Compound  Symmetry  Functional  Remark  Formation energy from the elements [eV per atom]
Mg<sub>2</sub>Y<sub>3</sub>Au<sub>2</sub>AgIn  Amm2  r2SCAN+D3(BJ)-ATM+SOC  doubtful: it includes the strain energy of another functional's geometry  -0.7
VIr5  Cmmm  PBEsol  -  -0.3
CoNi<sub>2</sub>Pt<sub>2</sub>Pd  I-4m2  HSE06  doubtful: it includes the strain energy of another functional's geometry  -0.3
BaSr2Pd  Cmcm  WC  doubtful: it includes the strain energy of another functional's geometry  -0.3
B<sub>5</sub>PAs<sub>2</sub>Sb<sub>2</sub>  Imm2  PBEsol  -  0.1
Pd<sub>3</sub>CuIn<sub>2</sub>  P4/mmm  r2SCAN  -  -0.4
WSi<sub>2</sub>C<sub>3</sub>  I-4m2  rMS-RPBEl  doubtful: it includes the strain energy of another functional's geometry  0.3
Pt<sub>3</sub>Ni<sub>2</sub>Au  P4/mmm  r2SCAN  doubtful: it includes the strain energy of another functional's geometry  -0.1